Calculations on the scandium yttrium aluminum nitride Sc₃YAl₂N₆ in No. 5 with PBEsol (remark: doubtful: it includes the strain energy of another functional's geometry) yield a mixing energy relative to ScYN₂ and ScAlN₂ in the C2 structure of 69.23 meV per atom.